1. W4SSe7 (Cm), +3% uniaxial strain along [100]: r²SCAN+rVV10 energy relative to the unstrained cell 1.917 meV/atom, uniaxial stress, positive in tension 0.978 GPa
2. PtSSe, two-dimensional structure, +2% biaxial strain in its plane: GGA-PBEsol energy relative to the unstrained cell 8.615 meV/atom, mean in-plane stress, positive in tension 1.909 N/m
3. ordered Ge0.5Si0.5O2 (I-4, tetragonal), +2.25% biaxial strain in the (001) plane: GGA-PBE energy relative to the unstrained cell 1.569 meV/atom, mean in-plane stress, positive in tension 0.938 GPa
4. wurtzite CdO, +2% biaxial strain in the (11-20) plane, other dimensions held: GGA-PBE energy relative to the unstrained cell 7.809 meV/atom, mean in-plane stress, positive in tension 3.522 GPa
5. layered perovskite KLaTiO4, +1.6% biaxial strain in the (001) plane, other dimensions held: SevenNet-0 (machine-learned potential) energy relative to the unstrained cell 4.775 meV/atom, mean in-plane stress, positive in tension 3.122 GPa
6. Hf2Ti2NbN5 (R3m, rhombohedral), +1% biaxial strain in the (0001) plane, other dimensions held: PET-OMat-S (machine-learned potential) energy relative to the unstrained cell 3.937 meV/atom, mean in-plane stress, positive in tension 5.707 GPa
7. Li2TaNbO6 (I4mm, tetragonal), +1.5% biaxial strain in the (001) plane, other dimensions held: GGA-PBEsol energy relative to the unstrained cell 6.195 meV/atom, mean in-plane stress, positive in tension 5.247 GPa
8. TaNb2VO10 (Pm, monoclinic), +1.2% uniaxial strain along [010]: GGA-PBE energy relative to the unstrained cell 1.174 meV/atom, uniaxial stress, positive in tension 2.439 GPa
9. FeCoNi2 (Pmm2, orthorhombic), +1% uniaxial strain along [001]: MACE-MPA-0 (machine-learned potential) energy relative to the unstrained cell 0.736 meV/atom, uniaxial stress, positive in tension 2.078 GPa
10. TiGeO4 (Cmmm, orthorhombic), +2% biaxial strain in the (100) plane: r²SCAN energy relative to the unstrained cell 13.96 meV/atom, mean in-plane stress, positive in tension 11.27 GPa
11. Ge6Si5C (P3m1, trigonal), -0.8% biaxial strain in the (11-20) plane: SevenNet-0 (machine-learned potential) energy relative to the unstrained cell 1.041 meV/atom, mean in-plane stress, positive in tension -1.022 GPa
12. In7NP3As3 (Imm2), +0.75% biaxial strain in the (001) plane: GFN1-xTB (tight binding) energy relative to the unstrained cell 0.594 meV/atom, mean in-plane stress, positive in tension 0.500 GPa
13. YGaAlN3 (P21), +0.8% uniaxial strain along [010]: PET-OMAD-S (machine-learned potential) energy relative to the unstrained cell 0.484 meV/atom, uniaxial stress, positive in tension 1.502 GPa
14. In3Ga2P3As2 (Imm2, orthorhombic), +1.5% biaxial strain in the (010) plane, other dimensions held: LDA energy relative to the unstrained cell 5.551 meV/atom, mean in-plane stress, positive in tension 2.435 GPa
15. As2SeS2, two-dimensional structure, +2% biaxial strain in its plane: BLYP energy relative to the unstrained cell 2.493 meV/atom, mean in-plane stress, positive in tension 0.301 N/m
16. ordered NiSi0.75Ge0.25 (Pm, monoclinic), +3% uniaxial strain along [100]: GGA-PBE energy relative to the unstrained cell 4.731 meV/atom, uniaxial stress, positive in tension 2.901 GPa
17. wurtzite ZnO (P63mc), -1.6% biaxial strain in the (0001) plane: Tersoff (force field) energy relative to the unstrained cell 4.263 meV/atom, mean in-plane stress, positive in tension -3.679 GPa
18. Ga3NO3 (P6_3/m, hexagonal), +2.4% biaxial strain in the (10-10) plane: PET-MAD-S 1.6 (machine-learned potential) energy relative to the unstrained cell 9.962 meV/atom, mean in-plane stress, positive in tension 5.142 GPa
19. Cd4TeSSe2 (P3m1), -3% biaxial strain in the (0001) plane: GGA-PBEsol energy relative to the unstrained cell 13.79 meV/atom, mean in-plane stress, positive in tension -2.549 GPa
20. SrBa2F6 (P-3m1, trigonal), +3.38% shear strain between [0001] and [11-20]: r²SCAN (remark: doubtful: it includes the strain energy of another functional's geometry) energy relative to the unstrained cell 1.916 meV/atom
21. Mg2GeSiN4 (Pc, monoclinic), +1.5% uniaxial strain along [100]: PET-OMat-S (machine-learned potential) energy relative to the unstrained cell 2.074 meV/atom, uniaxial stress, positive in tension 3.921 GPa
22. Ir2PtNiSi4 (Pm, monoclinic), +3% uniaxial strain along [001]: SevenNet-0 (machine-learned potential) energy relative to the unstrained cell 3.284 meV/atom, uniaxial stress, positive in tension 2.683 GPa
23. ordered Zr0.75Ti0.25N (R-3m, rhombohedral), +5.4% shear strain between [1-100] and [0001]: PET-OMat-S (machine-learned potential) energy relative to the unstrained cell 16.50 meV/atom, shear stress 8.423 GPa
24. Eu2SeTe (R-3m), +1.6% biaxial strain in the (0001) plane: SevenNet-l3i5 (machine-learned potential) energy relative to the unstrained cell 2.668 meV/atom, mean in-plane stress, positive in tension 0.812 GPa
25. Si5C7 (Cm), +1% biaxial strain in the (010) plane, other dimensions held: SevenNet-l3i5 (machine-learned potential) energy relative to the unstrained cell 1.732 meV/atom, mean in-plane stress, positive in tension 2.507 GPa
26. In2Al2N3As (Cm, monoclinic), -1.2% uniaxial strain along [010]: LDA energy relative to the unstrained cell 1.002 meV/atom, uniaxial stress, positive in tension -1.773 GPa
27. SnGe3S2Se2 (Pm, monoclinic), +0.8% biaxial strain in the (001) plane: rVV10 energy relative to the unstrained cell 0.837 meV/atom, mean in-plane stress, positive in tension 0.646 GPa
28. Ti3CoPd2Ge3 (Amm2, orthorhombic), +1% uniaxial strain along [001]: PET-MAD-S 1.6 (machine-learned potential) energy relative to the unstrained cell 0.817 meV/atom, uniaxial stress, positive in tension 1.668 GPa
29. BiSb3Se4Te2 (Pm, monoclinic), +1.6% biaxial strain in the (001) plane: PBE+D3 energy relative to the unstrained cell 3.365 meV/atom, mean in-plane stress, positive in tension 1.141 GPa
30. Sc2GaN3 (I4/mmm, tetragonal), -3.6% uniaxial strain along [001], other dimensions held: PET-OMat-S (machine-learned potential) energy relative to the unstrained cell 16.94 meV/atom, uniaxial stress, positive in tension -14.64 GPa
31. SrRuO3 (I4/mcm, tetragonal), +1.2% uniaxial strain along [100]: MACE-MPA-0 (machine-learned potential) energy relative to the unstrained cell 0.725 meV/atom, uniaxial stress, positive in tension 1.558 GPa
32. ordered Sc0.5In0.5N (P4/mmm, tetragonal), +3% uniaxial strain along [001]: r²SCAN energy relative to the unstrained cell 7.325 meV/atom, uniaxial stress, positive in tension 6.222 GPa